Calculated properties

Ta2WGe6 (space group C222); DFT (r2SCAN); density: 11.52 g/cm³; mean distance to the nearest neighbour: 2.638 Å; lattice constant a: 4.915 Å; lattice constant b: 8.593 Å; lattice constant c: 6.697 Å; mean distance from the W site to its 10 nearest neighbours: 2.765 Å